Calculated properties

PdRhRu12 (space group P2/m); LDA; N(E) within ~0.4 eV of EF 1.097 states/eV per atom
Ti3Sn (space group Pm-3m), Be substituting for Sn (BeSn), 1 in every 8 substituted; PBEsol; N(E) within ~0.4 eV of EF 1.385 states/eV per atom
BaMg6Sn2 (space group P4/mmm); HSE06; N(E) within ~0.4 eV of EF 0.274 states/eV per atom
Zr5Te6 (space group P-3m1), Sc substituting for Zr (site 4 of 4), 1 in 15; PBEsol; N(E) within ~0.4 eV of EF 0.596 states/eV per atom
D022 VAl3, Si substituting for vanadium (Si_V), 1 in every 9 substituted; PBEsol; N(E) within ~0.4 eV of EF 0.472 states/eV per atom
Hf3Ti2N5 (space group I4/mmm); HSE06; N(E) within ~0.4 eV of EF 0.330 states/eV per atom
TaWGe (space group P31m); r²SCAN; N(E) within ~0.4 eV of EF 0.376 states/eV per atom
Ba2AuSb (space group P4/mmm); revTPSS; N(E) within ~0.4 eV of EF 0.376 states/eV per atom
ScBiSe (space group P4/nmm); r²SCAN; N(E) within ~0.4 eV of EF 0.519 states/eV per atom
Y4FeZn3 (space group P4/mmm), Mg substituting for Zn (MgZn) (14-fold site), 1 in every 12 substituted; HSE06 (remark: doubtful: the cell isn't fully relaxed); N(E) within ~0.4 eV of EF 0.620 states/eV per atom; spin polarisation near the Fermi level -1.31 %; total spin magnetic moment of the cell 7.048 μB; highest spin magnetic moment among all atomic sites 3.369 μB
Mg2ScZn9 (space group C2/m), neutral Sc-on-Mg antisite defect (ScMg), 36-atom host supercell; LDA; N(E) within ~0.4 eV of EF 0.358 states/eV per atom
V5MnRu6 (space group Cmmm); WC (remark: not the ground state); N(E) within ~0.4 eV of EF 1.167 states/eV per atom; spin polarisation near the Fermi level 8.55 %; highest spin magnetic moment among all atomic sites 3.283 μB
Hf2CuZn6 (space group P-3m1), neutral Zn-on-Hf antisite, 27-atom cell; r2SCAN+SOC; N(E) within ~0.4 eV of EF 0.497 states/eV per atom
NbMo5PtAg (space group Pmm2), neutral Mo-on-Ag antisite, 32-atom cell; PBEsol; N(E) within ~0.4 eV of EF 0.914 states/eV per atom
V6Cr3MoAl2 (space group I4mm); HSE06; N(E) within ~0.4 eV of EF 0.491 states/eV per atom; mixing enthalpy with respect to P4/mmm V3Cr2Al and P4/mmm V3Mo2Al 19.99 meV per atom
YPd8Cu4 (space group C2/m), neutral Cu vacancy, 26-atom cell; r2SCAN+D3(BJ); N(E) within ~0.4 eV of EF 0.820 states/eV per atom
Zr2TiSe3Te3 (space group P3m1), As substituting for Se (site 3 of 3), 1 in 12; HISS (remark: doubtful: the average over energy may be far from the value at the Fermi level itself, and can even change the other way); N(E) within ~0.4 eV of EF 0.135 states/eV per atom
Ba2IrCuO6 (space group I4/m), neutral Ba vacancy, 30-atom cell; r²SCAN (remark: not the ground state; doubtful); N(E) within ~0.4 eV of EF 0.440 states/eV per atom; spin polarisation near the Fermi level 68.00 %; total spin magnetic moment of the cell 5.913 μB; highest spin magnetic moment among all atomic sites 1.119 μB
TiAu2 (space group I4/mmm); HISS; N(E) within ~0.4 eV of EF 0.244 states/eV per atom; spin polarisation near the Fermi level 3.07 %; highest spin magnetic moment among all atomic sites 0.930 μB
PdAgF4 (space group P2_1/c); HSE06; N(E) within ~0.4 eV of EF 0.167 states/eV per atom
Fr2AlSb2 (space group C2/c); PBEsol (remark: doubtful: it relaxed to a cell whose proportions differ from the given one's by over 8%); N(E) within ~0.4 eV of EF 0.760 states/eV per atom
Ta4Mo3 (space group R-3m), neutral Mo-on-Ta antisite defect (MoTa) (site 2 of 2), 28-atom host supercell; PBEsol; N(E) within ~0.4 eV of EF 0.713 states/eV per atom
SrZn3Ga (space group I4mm), neutral Sr vacancy (VSr), 25-atom host supercell; HSE06; N(E) within ~0.4 eV of EF 0.372 states/eV per atom
LaCu6In6 (space group C2/m); HSE12s; N(E) within ~0.4 eV of EF 0.220 states/eV per atom